First-principles data

At the r2SCAN+rVV10//rev-vdW-DF2 level, the reaction CH2C* → CHC* + H* on Mo(321) (remark: the same calculation in rev-vdW-DF2 missed its lab check) shows a forward barrier E$_a$,fwd, referenced to the adsorbed reactant of 0.48 eV. According to r2SCAN + dilute-defect thermodynamics with r2SCAN vibrations, a Rh self-interstitial (Rh$_\text{i}$) in cubic rhodium aluminide (space group Pm$\bar{3}$m) (two Rh atoms sharing one Rh site, pair axis roughly ∥ ⟨101⟩) (remark: not checked against measurements) has a log₁₀ of the thermal-equilibrium defect concentration per lattice site at 400 °C at exact stoichiometry of -50.0, a log10 of the equilibrium defect site fraction (per lattice site) at 400 °C, 0.2 at.% Al excess of -55.3 and a log10 of the equilibrium defect site fraction (per lattice site) at 400 °C, 0.2 at.% Rh excess of -44.7. At the HSE level, C at an interstitial site (C$_\text{i}$) in 2H-aluminum nitride (charge +3, spin 1/2, about C3v symmetry, nucleus: N with 4 Al at 1.85 to 1.92 Å, 4.54 Å from the atom with the most spin, mean of 3 alike) (remark: this charge is never the stable one; a lower, rearranged state exists) shows an isotropic part of the nitrogen-14 hyperfine tensor of 2.19 MHz, a ¹⁴N anisotropic hyperfine constant b (A∥ = a + 2b) of 0.43 MHz, a ¹⁴N nuclear quadrupole coupling constant of 0.42 MHz, a quadrupolar asymmetry parameter η$_Q$ of 0.05, a net unpaired spin inside the atomic Voronoi polyhedron of 0.008 electrons and a N$_s$↑ − N$_s$↓ in the atom's PAW sphere of 0.001 electrons. According to ωB97X-D3(BJ), the reactant complex of the gas-phase reaction HfCpCl3 + SiF(OH)(OSiH3)2 → Hf(OSiF(OSiH3)2)CpCl2 + HCl (singlet; second reactant: a molecular model of a silanol beside a fluoride; surface modeled: silica) has a scissile Hf–Cl bond distance of 2.43 Å, a Hf-Cl Mayer bond order (bond broken by the reaction) of 0.91, a scissile H–O bond distance of 0.97 Å, a H-O Mayer bond order (bond broken by the reaction) of 0.86, a Hf–O separation for the bond created by the reaction of 2.31 Å and a Mayer bond order (MBO) of the Hf–O bond created during the reaction of 0.35. According to r²SCAN, tetragonal molybdenum disilicide (space group I4/mmm) (C11b crystal, stretched in the [101] direction, cell otherwise free to relax) has a transverse strain perpendicular to the loading direction and to [010] at 1% tensile strain of -0.1 %, a transverse strain perpendicular to the loading direction and to [010] at 2.5% tensile strain of -0.3 %, a transverse strain perpendicular to the loading direction and to [010] at 5% tensile strain of -0.6 %, a transverse strain perpendicular to the loading direction and to [010] at 7.5% tensile strain of -0.8 % and a transverse strain perpendicular to the loading direction and to [010] at 10% tensile strain of -1.1 %. According to HSE06-D3(BJ)//r2SCAN+rVV10, the reaction Si3H8(g) → SiH(SiH3)2* + H* (dissociative adsorption; SiH(SiH3)2 goes to the Ge atom and H to the Si atom) at the two atoms of one dimer (bare Si and bare Ge) on Si(001)-(2×1) with all other surface sites capped by H (2.36 nm² surface cell) (remark: r2SCAN+rVV10 missed its lab check on barriers) has a forward reaction barrier from the adsorbed state of 0.34 eV, a ΔE‡ measured from the infinitely separated reactants of -0.50 eV, a reverse barrier of 2.14 eV and an overall barrier height, largest energy difference between any state and a later, higher one of 0.34 eV. At the ωB97M-V//ωB97X-D3(BJ) level, the gas-phase dissociative ionization e⁻ + AlMe(OSiMe3) → Al(OSiMe3) + CH3⁺ + 2 e⁻ (remark: not checked against measurements) shows a reaction threshold energy from thermochemistry at 0 K of 10.98 eV. At the optB88-vdW//rev-vdW-DF2 level, the reaction Ti(N(CH3)2)3(Cp)* + H* → Ti(N(CH3)2)2(Cp)* + HN(CH3)2* on Al-terminated Al3Ti(110) (remark: the same calculation in rev-vdW-DF2 missed its lab check; a lower path, on which other bonds change too, may exist; only an estimate, as no saddle converged) shows an E$_{TS}$ − E$_{IS}$, with the reactants adsorbed separately as the initial state of 1.36 eV. At the optB88-vdW//rev-vdW-DF2 level, the dissociation of adsorbed SiH$_3$SiH$_2$SiH$_2$ into adsorbed SiH$_3$SiH$_2$ and SiH$_2$ on the Si-terminated Mo$_3$Si(110) surface (remark: not checked against measurements; an adsorbate has partly split) shows an energy of reaction with all species adsorbed separately of -0.83 eV. At the detailed balance with unit sticking on RPBE//rev-vdW-DF2 level, NO adsorbed on N-terminated ε-TaN(10-11) (remark: the same calculation in rev-vdW-DF2 missed its lab check on binding energies) shows a log₁₀ of the desorption rate coefficient in s⁻¹ at 200 °C of -20.6, a log₁₀ of the desorption rate coefficient in s⁻¹ at 300 °C of -14.0 and a log₁₀ of the desorption rate coefficient in s⁻¹ at 400 °C of -9.4. According to HSE06 on r2SCAN geometries, an H atom (no metal; nearest O at 2.62 and 2.70 Å; H at 0.746 Å) at an O vacancy holding two H (charge +1; as H2; the missing O was bonded to 3 Ga; nearest metals Ga at 1.7 Å, Ga at 2.6 Å, Ga at 2.8 Å, Ga at 2.9 Å and Ga at 3.4 Å) in amorphous gallium zinc oxide with an atomic Ga:Zn ratio of 5:1 (remark: not checked against measurements; a learned potential made the glass; this form is never the stable one in HSE06) has an isotropic hyperfine constant A$_{iso}$ of ¹H of 10.2 MHz, an A$_{min}$(¹H) (hyperfine principal value of smallest magnitude) of 8.3 MHz, a ¹H hyperfine interaction along the principal axis of second-strongest coupling of 8.9 MHz and a ¹H HFCC (largest-magnitude principal component) of 13.4 MHz. According to LAK ΔSCF on r2SCAN geometries, a Ga atom (with a share of the trapped electrons; neighbours O at 1.84, 1.94, 2.04 and 2.12 Å; nearest metal In at 2.76 Å; 1.73 Å from the defect) at an O vacancy (charge 0; the missing O was bonded to 3 In and 1 Ga; nearest metals Ga at 1.7 Å, In at 2.0 Å, In at 2.5 Å, In at 2.7 Å and In at 3.2 Å) in amorphous indium gallium oxide with an atomic In:Ga ratio of 1:1 (remark: not checked against measurements; a learned potential made the glass; it may ionize in a larger cell) has a Ga 2p binding energy relative to the average for gallium in the defect-free film of -0.97 eV. According to transition-state theory on rev-vdW-DF2//r2SCAN+rVV10, HfCl4 adsorbed on a full inhibitor layer of butanethiol (bound by BuSH + OH* → C4H9S* + H2O; 3.1 per nm²), less one molecule per cell, on amorphous Ta$_2$O$_5$ with 4.7×10¹⁴ OH/cm² (1.27 nm² supercell) (remark: not checked against measurements; one patch of a glass that a learned potential made; the slab has a lower form; with estimated vibrations) has an Arrhenius E$_a$ for molecular desorption at 250 °C of 1.56 eV, a log10 of the molecular desorption rate constant in s⁻¹ at 150 °C of -1.3, a log10 of the molecular desorption rate constant in s⁻¹ at 250 °C of 2.3 and a log10 of the molecular desorption rate constant in s⁻¹ at 350 °C of 4.7. According to r2SCAN on HSE06 geometries, Au at an interstitial site (Au$_\text{i}$) in baddeleyite-type hafnium dioxide (charge 0, spin 1/2, about C1 symmetry, nucleus: O with 3 Hf at 2.08 to 2.12 Å, 2.65 Å from the atom with the most spin) (remark: this charge is never the stable one) has a nuclear quadrupole coupling constant of ¹⁷O of 1.07 MHz and a net unpaired spin inside the atomic Voronoi polyhedron of 0.036 electrons. According to r2SCAN+rVV10, the reaction RuO4 → RuO3* + O* at a full inhibitor layer of butylamine (bound by BuNH2 → C4H10N* + ½ H2; 6.1 per nm²), less one molecule per cell, on bare Cu(111) (1.48 nm² cell) (remark: not checked against measurements) has a reaction energy to the adsorbed products, relative to the separated reactants of -3.08 eV. According to transition-state theory on r2SCAN+rVV10, the reaction Si-H + NH3 → Si-NH2 + H2 of one molecule with one Si-H bond in hydrogenated amorphous silicon carbonitride (SiCN:H) with 21% H (modelled as Si46N32C26H28) (at one 1.49 Å bond picked for a low transition state, with the attacked Si bonded to 1 H and 3 N, and the leaving H to 1 Si) (remark: not checked against measurements; the glass is a bond-switching model; other bonds change too; the highest of 2 saddles; no tunnelling or back reaction) has a log10 of the pre-exponential factor in s⁻¹ at 25 °C, including the zero-point contribution of 13.4, a log10 of the pre-exponential factor in s⁻¹ at 400 °C, including the zero-point contribution of 12.2 and a log10 of the pre-exponential factor in s⁻¹ at 900 °C, including the zero-point contribution of 11.8.